Simulation summary

## purple plague (Al$_{2}$Au) (No. 225), Sb on the Al site, 1 out of 16
r²SCAN results
substitution energy: 1.3 eV

## AgW$_{7}$(010) slab (No. 65), film 4.4 angstroms in thickness
r²SCAN results
work function: 4.6 eV

## MnPt3O8, neutral O vacancy (next to 1 Mn and 2 Pt) in a sheet, 36-atom cell
HSE06 results
remark: not the ground state
calculated widest gap near the Fermi level: 1.604 eV
calculated gap between filled and empty levels: 1.604 eV
net spin moment of the cell: 9 μB
largest spin moment on one atom: 3.072 μB

## PdMoTi$_{2}$ (No. 123), Re on the Mo site, 1 out of 8
r²SCAN results
lattice constant a: 3.163 Å
lattice constant c: 6.231 Å
mean distance from the doped site to its 8 nearest neighbours: 2.676 Å
change in volume per atom: -0.306 %